DFT results

Ca7 Cu1 O12 Pt2 (space group C2) | DFT (r2SCAN) | effective density of valence states at 300 K 2.2e+20 per cm³ | distance to the next valence band of its spin 0.04 eV | distance to the valence top of the other spin 0.03 eV
B2 Cr1 Ta2 (space group P4/mbm) | DFT (r2SCAN) | unscreened plasma energy of free electrons 2.52 eV | least unscreened plasma energy over polarisations 2.41 eV | lowest plasmon 23.59 eV | sunlight absorbed by an opaque piece 43 % | daylight through a 10 nm film 20 % | width of hyperbolic range 0.00 eV
Cu1 F6 Fe1 Mg1 (space group P42nm) | r2SCAN+U | nearest neighbours (Mg–F) 1.94 Å | nearest neighbours (Cu–F) 1.95 Å | nearest neighbours (Fe–F) 1.98 Å
Al3 Ba2 In5 (space group P-4m2) | DFT (r2SCAN) | formation energy -0.41 eV per atom